Computed values

Compound & Space group & System & Method & Remark & Result \\
\hline
Ca5Cu2Cd & I4/mcm & r2SCAN-optimized geometry & LAK & - & ballistic conductance per area (across the (001) plane) 0.334 ×10¹⁵ S/m²; ballistic conductance per area (across the (100) plane) 0.390 ×10¹⁵ S/m²; ballistic conductance per area (across the (110) plane) 0.390 ×10¹⁵ S/m²; ballistic conductance per area (across the (101) plane) 0.376 ×10¹⁵ S/m²; ballistic conductance per area (across the (111) plane) 0.387 ×10¹⁵ S/m² \\
LiC6 & P6/mmm & - & r2SCAN + spin-orbit coupling & not checked against measurements & ballistic conductance per area (across the (0001) plane) 0.313 ×10¹⁵ S/m²; ballistic conductance per area (across the (10-10) plane) 0.712 ×10¹⁵ S/m²; ballistic conductance per area (across the (11-20) plane) 0.705 ×10¹⁵ S/m²; ballistic conductance per area (across the (10-11) plane) 0.543 ×10¹⁵ S/m²; ballistic conductance per area (mean over all planes) 0.594 ×10¹⁵ S/m² \\
SnMo6S8 & R-3 & r2SCAN-optimized geometry & r2SCAN & - & ballistic conductance per area (across the (0001) plane) 0.267 ×10¹⁵ S/m²; ballistic conductance per area (across the (10-10) plane) 0.225 ×10¹⁵ S/m²; ballistic conductance per area (across the (11-20) plane) 0.221 ×10¹⁵ S/m²; ballistic conductance per area (across the (10-11) plane) 0.247 ×10¹⁵ S/m² \\
Y5Pd2In4 & Pbam & after r2SCAN structural relaxation, unit cell with c < a < b & HSE06 & - & ballistic conductance per area (across the (001) plane) 0.402 ×10¹⁵ S/m²; ballistic conductance per area (across the (100) plane) 0.263 ×10¹⁵ S/m²; ballistic conductance per area (across the (010) plane) 0.188 ×10¹⁵ S/m²; ballistic conductance per area (across the (110) plane) 0.255 ×10¹⁵ S/m²; ballistic conductance per area (across the (101) plane) 0.405 ×10¹⁵ S/m²; ballistic conductance per area (across the (011) plane) 0.400 ×10¹⁵ S/m² \\